First-principles data

Within HSE06@PBE, the (010) surface of RbTlTe [Pnma] (10.2 Å film) is found to have a calculated minimum direct band gap of 1.843 eV.
The (11-20) facet of wurtzite AgBr (17.4 Å thick) was studied in DFT-PBEsol, where its average nearest-neighbour interatomic distance equals 2.610 angstrom, its z_max − z_min of the slab's atomic positions equals 15.15 angstrom and its closest atom–atom distance equals 2.582 angstrom.
Within DFT-PBE, the (1 0 0) facet of orthorhombic RuTe2 (5.3 Å thick) is found to have an average nearest-neighbour interatomic distance of 2.549 angstrom, a z_max − z_min of the slab's atomic positions of 4.951 angstrom and a closest atom–atom distance of 2.547 angstrom.
The (111) surface of CoAl3 [Pm-3m] (13.0 Å film) was studied in MEAM (force field), where its surface energy per unit area equals 1.15 J m-2.
The (0 1 0) facet of CoNiGeSi [No. 26] (5.8 Å thick) was studied in DFT-PBEsol, where its work function Φ equals 4.44 eV.
The (110) surface of MnNiO2 [P4/mmm] (8.7 Å film) was studied in DFT (LDA) (remark: not the ground state; doubtful: it includes the strain energy of another functional's geometry), where its surface energy per unit area equals 1.13 J m-2.
Within DFT-PBE, a neutral S-on-Co antisite in ZnCo2S4 [Fd-3m] (28-atom cell) is found to have an average outward relaxation of the first-neighbor shell around the defect of 0.128 angstrom and a maximum host-atom displacement of 0.132 angstrom.
Within r²SCAN+D3(BJ)-ATM, a Zr substitutional on Hf (10-fold site) in a sheet of Hf2Te3S3 (+1% in-plane biaxial strain, 8.33% Zr doping) is found to have a calculated energy separation between the highest filled and lowest empty states of 0.000 eV.
Mg3Zn2O5 [No. 12] was studied in PBE+D3 (remark: doubtful: it includes the strain energy of another functional's geometry), where its formation energy per atom equals -2.15 eV per atom.
SnGeSi4 [Imm2] was studied in DFT (r2SCAN) (remark: doubtful: it includes the strain energy of another functional's geometry), where its formation energy per atom equals 0.10 eV per atom.
Within rev-vdW-DF2, the (10-10) surface of TaNb2N3 [R32] (4.4 Å film) (remark: doubtful: it includes the strain energy of another functional's geometry) is found to have a surface energy per unit area of 3.39 J m-2.
The (11-20) facet of BaHfO2 [No. 160] (5.6 Å thick) was studied in DFT-PBE, where its ionization energy equals 2.22 eV.
A (100) film of MoSi2 (about 8 Å thick, with V for the outermost Mo) was studied in DFT-PBEsol, where its electronic DOS in a window of about ±0.2 eV centered on the Fermi energy equals 0.609 states/eV per atom, its spin polarization ratio near the Fermi energy equals 6.69 % and its maximum site-projected spin moment equals 1.064 μ_B.
A neutral Ge monovacancy (site 2 of 2) in Ge2STe [No. 8] (biaxial ε∥ = -2% in (100) ({0001} in hexagonal indices), 36 atoms/cell) was studied in DFT-PBEsol, where its average outward relaxation of the first-neighbor shell around the defect equals 0.058 angstrom and its maximum host-atom displacement equals 0.391 angstrom.
Within hybrid DFT (HSE06), a two-dimensional structure of HfZrSeS3O2 (-2% in-plane biaxial strain) is found to have a calculated widest gap in the density of states around EF of 1.951 eV and a calculated energy separation between the highest filled and lowest empty states of 1.951 eV.
Within DFT-PBEsol, an Al substitutional on Co in Be2MnCo [No. 225] (substituted fraction x = 1/8) is found to have an electronic DOS in a window of about ±0.4 eV centered on the Fermi energy of 0.444 states/eV per atom, a spin polarization ratio near the Fermi energy of -43.76 %, a total spin magnetic moment of the cell of 23.69 μ_B and a maximum site-projected spin moment of 2.426 μ_B.